[r2SCAN+rVV10] orthorhombic manganese vanadium selenide (Mn₃VSe₄) [Cmm2]: energy of formation = -0.80 eV per atom
[r2SCAN+rVV10] B₂O₃(011̄1) (trigonal boria type)/Sb(0001) interface: spacing = 2.96 Å
[r2SCAN+rVV10 with HSE06 band edges] SiO₂(111) (α-cristobalite structure)/Ir(001) interface: electron barrier = 5.00 eV
[r2SCAN with HSE06 band edges] cubic zinc beryllium telluride (ZnBe₃Te₄) [P4̄3m], Be interstitial (Beᵢ) (remark: further charges may be stable): zero phonon line (hole capture at charge 0) = 1.39 eV, relaxation energy (hole capture at charge 0) = 0.18 eV, mean phonon energy (hole capture at charge 0) = 48 meV, emission peak if radiative (hole capture at charge 0) = 1.21 eV, emission width at 300 K (hole capture at charge 0) = 0.25 eV